Calculated properties

compound & method & remark & result \\
\hline
non-crystalline SiBON (33.1 at.% Si, 9.3 at.% B, 12.7 at.% O and 44.9 at.% N) & r2SCAN+rVV10 & a learned potential made the glass & mass density 2.834 g cm⁻³; modulus of elasticity in tension 212 GPa; average cation CN 3.80; average bond distance 1.674 Å; ΔE_form -1.37 eV atom⁻¹ \\
non-crystalline Se-As-S (29 at.% As and 25.6 at.% S, balance Se) & a learned potential & - & mass density 3.703 g cm⁻³; atom density 33.89 atoms/nm³; mean number of nearest neighbours per atom 2.29 \\